Simulation summary

r²SCAN+rVV10 gives Ag4IBr2Cl (space group I-42m) a splitting of the top two valence bands of 0.00 eV.
r2SCAN predicts that CaLaPd5P2 (space group P4/mmm) has a Fermi-level density of states of 0.18 per eV per atom.
r2SCAN gives Y8C3OSe4 (space group No. 166) a bare Drude plasma energy of 3.40 eV, a smallest eigenvalue of the unscreened plasma frequency tensor of 2.94 eV, a first (lowest) plasmon energy of 1.25 eV, a width of the transparent window on the high-energy side of the plasmon of 0.28 eV, a solar absorptance of an opaque sample of 66 % and a daylight transmittance of a 10 nm film of 51 %.
r²SCAN+rVV10 predicts that YInGeS4 (space group No. 4) has a mean Y Bader volume of 14.7 Å³, a mean In Bader volume of 28.8 Å³, a mean Ge Bader volume of 12.1 Å³ and a mean S Bader volume of 28.9 Å³.